Computed values

HSE gives Ag3Cd5Ga9Te20 [R3, #146] a computed band-gap energy of 1.4 eV. r²SCAN gives ZnSi7P2 [I-4m2, #119] (temperature: 300, grain: 20) a r2SCAN-BTE phonon thermal conductivity at 300 K, maximised over all directions of 48.78 W/(m·K), an average lattice thermal conductivity κL at 300 K without isotope scattering (Boltzmann transport equation, r2SCAN) of 41.77 W/(m·K), a 4ph scattering rate Γ_4ph normalised by the total rate for heat-carrying modes at 300 K (BTE with r2SCAN force constants) of 6.3 %, a phonon mean free path at 50% cumulative lattice thermal conductivity at 300 K (BTE, r2SCAN) of 244.3 nm, a lattice thermal conductivity along the a axis at 300 K from the Boltzmann transport equation with r2SCAN of 48.78 W/(m·K) and a lattice contribution to the thermal conductivity along b at 300 K (Boltzmann transport, r2SCAN meta-GGA) of 48.78 W/(m·K). HSE predicts that BaBiCuTe3 [Pnma, #62] has a formation enthalpy of -0.8 eV/atom. r2SCAN+rVV10 predicts that the (111) surface of BeAl2Te4 [Amm2] has an E_surf of 0.3 J m⁻². r2SCAN+D4 predicts that LiSe [C2/m, #12] has a theoretical density of 3.27 g/cm^3. r²SCAN predicts that CaBi2O6 [P4_2/mnm, #136] (temperature: 300, grain: 50) (remark: without scattering by electrons) has a r2SCAN-BTE phonon thermal conductivity at 300 K, maximised over all directions of 8.76 W/(m·K), an average lattice thermal conductivity κL at 300 K without isotope scattering (Boltzmann transport equation, r2SCAN) of 8.59 W/(m·K), a lattice thermal conductivity along the a axis at 300 K from the Boltzmann transport equation with r2SCAN of 8.76 W/(m·K), a lattice contribution to the thermal conductivity along b at 300 K (Boltzmann transport, r2SCAN meta-GGA) of 8.76 W/(m·K) and a lattice thermal conductivity along [001] at 300 K obtained by solving the BTE with r2SCAN force constants of 8.20 W/(m·K). r²SCAN predicts that the Au3SbO4(100) surface [I-42m, #121] has an E_surf of 0.2 J m⁻². r2SCAN+D4 gives GaGeSe [P-3m1, #164] a formation enthalpy of -0.4 eV/atom. r²SCAN predicts that Ta5Ga3C [P6_3/mcm, #193] has a theoretical density of 13.77 g/cm^3, an energy relative to the most stable decomposition products of -4 meV atom⁻¹, an E_coh per atom of 6.68 eV/atom and a DOS at the Fermi level of 0.24 per eV per atom. r2SCAN+rVV10 predicts that the BiAsTe2S(11-20) surface [R3m, #160] has an E_surf of 0.5 J m⁻². r²SCAN gives YZr2Pt2AuSb4 [Cc, #9] a formation enthalpy of -0.9 eV/atom. DD-r2SCANH with spin-orbit coupling gives Ca7Ge4Cl28 [P-1, #2] a computed band-gap energy of 7.1 eV. Boltzmann equation in r2SCAN gives Ruddlesden-Popper Ba2SnO4 [I4/mmm] a r2SCAN BTE coherent share of κ_lat at 300 K of 3.49 %, a max/min LTC anisotropy at 300 K (DFT-r2SCAN + BTE) of 1.34, a minimum over directions of the r2SCAN lattice thermal conductivity (LTC) at 300 K of 5.00 W/(m·K), a mean ratio of phonon line width to phonon frequency at 300 K (DFT-BTE, r2SCAN) of 2.33 % and a direction-averaged lattice contribution to the thermal conductivity at 300 K from Boltzmann transport theory at the r2SCAN level of 6.13 W/(m·K). DD-r2SCANH with spin-orbit coupling gives Cs4SeCl2 [Cmmm, #65] an offset of the lowest direct gap above the band gap computed with DD-r²SCANH of 0.14 eV. r2SCANh gives ZnW6O12 [R-3, #148] a computed band-gap energy of 2.1 eV. r²SCAN predicts that Co4Be3Al [Im-3m, #229] has a magnetic moment of 0.0 μ_B/atom. r2SCAN+rVV10 gives the (10-1) surface of CdZn3Se4 [P21] an E_surf of 0.5 J m⁻². r2SCAN+rVV10 predicts that Rh2IrTe3 [P63/mmc] has a computed band-gap energy of 0.0 eV. r²SCAN predicts that Rb2Au3 [Immm, #71] has a magnetic moment of 0.0 μ_B/atom. r²SCAN predicts that TaNb2Sn [Ama2] has an electrical resistivity at 300 K of 165 μΩ·cm. r²SCAN predicts that the LuBO3(0001) surface [P6_3/m, #176] has an E_surf of 1.3 J m⁻². r2SCAN+rVV10 gives LiSrP [P6_3/mmc, #194] (remark: without LO-TO splitting) a top zone-centre optical mode of 415 cm^-1. HSE gives Sr3Ca2Ge2N6 [C2/c, #15] a magnetic moment of 0.0 μ_B/atom. r²SCAN predicts that KNb6S8 [P-3] has a computed band-gap energy of 0.0 eV. HSE gives ThCoBi [F-43m, #216] a computed band-gap energy of 1.1 eV. r²SCAN predicts that ordered CuGa0.5Al0.5Se2 [I-42m, #121] (temperature: 300) has a lattice thermal conductivity along [001] at 300 K obtained by solving the BTE with r2SCAN force constants of 6.23 W/(m·K). r2SCAN+rVV10 predicts that the (21-30) surface of GaAl3As4 [P63mc] has an E_surf of 1.0 J m⁻². r2SCAN+rVV10 gives the ordered LiW2O4I1.5Br3.5(100) surface [P-1, #2] an E_surf of 0.1 J m⁻². r2SCAN+D4 gives NbOI2 [C2, #5] a G of 18 GPa and an E of 43 GPa. HSEsol gives AgAu4I5 [C222_1, #20] a magnetic moment of 0.0 μ_B/atom. r²SCAN gives YRh3O6 [C2/m, #12] a volume of 12 Å^3/atom. Meep, on r2SCAN+U with the gap of HSE06 gives β′-MoO3 a polarization extinction ratio (PER) of the wire grid at 248 nm of 44.1 dB and a transmittance of the wire-grid polariser at a wavelength of 248 nm of 38 %.